At the r²SCAN+D4 level, neutral V_{F} in cubic AgKFr₂F₆ (Fm-3m, No. 225) (30-atom cell, μ_i = μ_i(pure element)) shows an E_form of 1.43 eV.

At the PET-OMAD-S (machine-learned potential) level, neutral V_{Pd} (next to 4 Se and 2 Sn) in trigonal SnPd₂Se₃ (P-3, No. 147) (36-atom cell, μ_i = μ_i(pure element)) shows an E_form of 1.46 eV.

At the BEEF-vdW level, neutral Au_{Ta} in tetragonal CuAu₂Ta (P4/mmm, No. 123) (32-atom cell, μ_i = μ_i(pure element)) (remark: doubtful: it includes the strain energy of another functional's geometry) shows an E_form of 0.68 eV.

According to DFT (r2SCAN), neutral V_{Sb} in tetragonal KSb₄F₁₃ (I-4, No. 82) (36-atom cell, μ_i = μ_i(pure element)) has an E_form of 4.29 eV.